Simulation summary

Within r²SCAN+rVV10, Ag3TlBr2Cl6 (C2/m) is found to have a Br-projected spin moment magnitude from a calculation with spin-orbit coupling of 0.17 μ_B.